DFT results

We ran r2SCAN on r2SCAN+rVV10 geometries on a surface Pt atom (bonded to 9 Pt, and to C of the adsorbate; 0.2 Å above the adsorbate-free surface's top heavy atom; one of 2 alike) beside the adsorbed product of the step ZnEt* → Zn* + Et* (earlier: ZnEt2 dissociates at its bond to Et) on adsorbate-free Pt (111) facet (at a coverage of 0.94/nm²) (remark: the program warned about the relaxation's electronic state; the product may have lower forms) and found that its Bader charge of Pt (ground state) is 0.07 e and its Bader charge of Pt (with the core hole, counting its charge) is 0.09 e. When Pt_Si in Ti3SiC2 (P63/mmc, #194) is calculated with r2SCAN meta-GGA, the Bader charge of Pt is -1.65 e, the magnetic moment of Pt is 0 μB, the relaxation volume is 6.6 Å³, the shortest Pt-Si distance is 2.75 Å and the shortest Pt-Ti distance is 2.76 Å.